First-principles data

[hybrid DFT (HSE06)] Mg₂C₃ (magnesium sesquicarbide) [C2/m, no. 12]: calculated max. energy gap near EF = 2.325 eV, calculated energy gap between occupied and unoccupied states = 2.325 eV
[HSE06@PBE] CaTeO₄ (calcium tellurate) [I4₁/a, no. 88]: calculated max. energy gap near EF = 4.085 eV, calculated energy gap between occupied and unoccupied states = 4.085 eV
[GW (G₀W₀@HSE06)] KFeO₂ (potassium ferrite) [I4̄2d, no. 122], Co_{Fe} defect, 1 out of 8: calculated max. energy gap near EF = 4.225 eV, calculated energy gap between occupied and unoccupied states = 4.225 eV
[hybrid DFT (HSE06)] magnesium beryllium selenide (MgBeSe₂) [I4̄2d, no. 122], Sb_{Se} defect, 1 out of 16: calculated max. energy gap near EF = 1.472 eV, calculated energy gap between occupied and unoccupied states = 0.777 eV, net spin magnetisation per cell = 1 Bohr magnetons, maximum local spin moment = 0.467 Bohr magnetons
[hybrid DFT (HSE06)] Rb₃K₂AuBi₂ intermetallic [R3̄m, no. 166], neutral V_{Au} defect, 32 atoms per supercell (remark: doubtful): calculated max. energy gap near EF = 0.467 eV, calculated energy gap between occupied and unoccupied states = 0.467 eV
[hybrid DFT (HSE06)] CN [Pnnm, no. 58]: calculated max. energy gap near EF = 5.357 eV, calculated energy gap between occupied and unoccupied states = 5.357 eV
[hybrid DFT (HSE06)] La₂AgP₂O [C2/m, no. 12], Cd_{Ag} defect, 1 out of 6: calculated max. energy gap near EF = 0.522 eV, calculated energy gap between occupied and unoccupied states = 0.000 eV
[B3LYP] double perovskite MgLa₂GeO₆, Re_{Ge} defect, 1 out of 4: calculated max. energy gap near EF = 3.167 eV, calculated energy gap between occupied and unoccupied states = 3.167 eV, net spin magnetisation per cell = 3 Bohr magnetons
[hybrid DFT (HSE06)] magnesium beryllium cadmium telluride (Mg₂BeCd₃Te₆) [P3m1, no. 156]: calculated max. energy gap near EF = 1.999 eV, calculated energy gap between occupied and unoccupied states = 1.999 eV
[HSE03] PtGeS₂Se [C2/m, no. 12], neutral V_{S} defect (2-fold site), 30 atoms per supercell (remark: doubtful): calculated max. energy gap near EF = 0.721 eV
[hybrid DFT (HSE06)] ScGaAlN3 [P63mc], C substituting for N (next to 3 Al and 1 Sc), 1 in 18 (remark: doubtful): calculated max. energy gap near EF = 2.062 eV
[HISS] gadolinium copper antimonide (Gd₃Cu₃Sb₄) [I4̄3d, no. 220], Sn_{Sb} defect, 1 out of 16 (remark: doubtful): calculated max. energy gap near EF = 0.431 eV
[DFT (r2SCAN)] magnesium zinc oxide (Mg₃ZnO₄) [R3m, no. 160], Ag_{Mg} defect (site 2 of 6), doped with 5.56% silver: calculated max. energy gap near EF = 2.396 eV, calculated energy gap between occupied and unoccupied states = 0.407 eV
[hybrid DFT (HSE06)] SnGe₂Si₃N₈ [R3m, no. 160], Sb_{Ge} defect (4-fold site), 1 out of 4: calculated max. energy gap near EF = 2.011 eV, calculated energy gap between occupied and unoccupied states = 0.000 eV
[B1WC] AgGaTe2 [I-42d]: calculated max. energy gap near EF = 1.086 eV, calculated energy gap between occupied and unoccupied states = 1.086 eV [lab value: band gap 1.32 eV (chalcopyrite, direct)]
[DSH] magnesium zinc sulfide (MgZn₂S₃) [P6₃mc, no. 186], neutral V_{Zn} defect (site 2 of 2), 36 atoms per supercell (remark: doubtful: the moment doesn't fit the electron count, so bands are partly filled on this k-mesh): calculated max. energy gap near EF = 2.945 eV, calculated energy gap between occupied and unoccupied states = 0.000 eV, net spin magnetisation per cell = 1 Bohr magnetons, maximum local spin moment = 0.518 Bohr magnetons
[r2SCANh] cadmium mercury sulfide (CdHg₂S₃) [I4̄m2, no. 119], neutral V_{S} defect (next to 4 Hg), 30 atoms per supercell: calculated max. energy gap near EF = 1.586 eV, calculated energy gap between occupied and unoccupied states = 1.586 eV
[hybrid DFT (HSE06)] cesium zinc hydride (Cs₃ZnH₅) [I4/mcm, no. 140]: calculated max. energy gap near EF = 3.704 eV, calculated energy gap between occupied and unoccupied states = 3.704 eV
[HISS] lead titanium oxide (PbTi₃O₇) [P2₁/m, no. 11]: calculated max. energy gap near EF = 3.835 eV, calculated energy gap between occupied and unoccupied states = 3.835 eV
[HSE06+D3(BJ)] magnesium tin oxide (MgSn₂O₃) [Pmmn, no. 59]: calculated max. energy gap near EF = 1.511 eV, calculated energy gap between occupied and unoccupied states = 1.511 eV
[DD-r2SCANH] PbP₂O₆ [P2₁/c, no. 14], neutral V_{P} defect (site 1 of 4), 72 atoms per supercell: calculated max. energy gap near EF = 4.980 eV, calculated energy gap between occupied and unoccupied states = 4.980 eV, net spin magnetisation per cell = 1 Bohr magnetons, maximum local spin moment = 0.440 Bohr magnetons
[LC-ωPBE] Rb2LiTiCl6 [P-3m1], neutral Rb interstitial, 30-atom cell (remark: doubtful): calculated max. energy gap near EF = 3.193 eV
[hybrid DFT (HSE06)] beta-yttrium disilicate, Cu_{Si} defect, 1 out of 6: calculated max. energy gap near EF = 4.130 eV, calculated energy gap between occupied and unoccupied states = 1.996 eV, net spin magnetisation per cell = 3 Bohr magnetons, maximum local spin moment = 1.177 Bohr magnetons
[hybrid DFT (HSE06)] Al₆NAsSb₄ [C2, no. 5], Bi_{Sb} defect (site 1 of 4), 1 out of 16: calculated max. energy gap near EF = 0.284 eV, calculated energy gap between occupied and unoccupied states = 0.284 eV